Compound & Symmetry & System & Functional & Result \\
\hline
ZrRhP & Pnma & Au atom occupying a Rh lattice site (AuRh), 1 out of 8 & HSE06 & substitution energy 2.96 eV \\
In6Ga2Bi(110) surface & C2/m & slab thickness = 8.5 Å & HSE06 & theoretical E_g 0.00 eV \\